First-principles data

AlCl3, isolated sheet, both in-plane lattice constants changed by +3% / HSE06@PBE / ionization potential 9.11 eV
Sn2Se3S, sheet / LAK / ionization potential 6.53 eV
ordered AlTe0.5Se0.5, isolated sheet / DFT (PBE) (remark: doubtful) / ionization potential 5.31 eV
HfSSe, sheet, +2.4% biaxial strain in its plane / DFT-LDA / ionization potential 6.05 eV
ordered PdTe0.5Se0.5S, isolated sheet, both in-plane lattice constants changed by +1% / r2SCAN meta-GGA (remark: doubtful) / ionization potential 5.46 eV
ordered W0.5Mo0.5S1.25Se0.75, isolated sheet, +3.6% in-plane uniaxial strain perpendicular to the shortest lattice vector, other dimensions fixed / MS2 (remark: doubtful) / ionization potential 5.39 eV
MgI2, isolated sheet / HSE06 hybrid DFT / ionization potential 7.04 eV
InB2N3, isolated sheet, uniaxial strain ε_yy = +1.5%, y in-plane and ⊥ shortest lattice vector / DFT-LDA / ionization potential 5.53 eV
ordered InTe0.5Se0.25S0.25, isolated sheet, uniaxial strain of -1.5% parallel to the shortest primitive vector / HSE06@PBE (remark: doubtful) / ionization potential 5.56 eV
GeTe, sheet, +2% biaxial strain in its plane / rSCAN / ionization potential 4.68 eV
HfZrSe4, sheet, +2.4% uniaxial strain in its plane, at right angles to a shortest lattice vector / HSEsol / ionization potential 6.06 eV
RuNiCl6, sheet / DFT (PBE) / ionization potential 6.26 eV
GeS, isolated sheet / DFT-LDA / ionization potential 4.69 eV
GeBi2Te4, sheet, +2% uniaxial strain along a shortest lattice vector / DFT (PBEsol) / ionization potential 5.18 eV
InSe, sheet / DFT (PBE) / ionization potential 5.95 eV
SnSSe, isolated sheet, both in-plane lattice constants changed by +3% / DFT (PBE) / ionization potential 6.23 eV